With Meep, on r²SCAN with the gap of HSE06, we obtain for orthorhombic YMoN3 [No. 33] a metalens zone efficiency at 633 nm of 78.2 %.

With r2SCAN, we obtain for the (1-22) surface of triclinic MnFe4Ga [No. 2] a surface formation energy of 2.03 J m-2.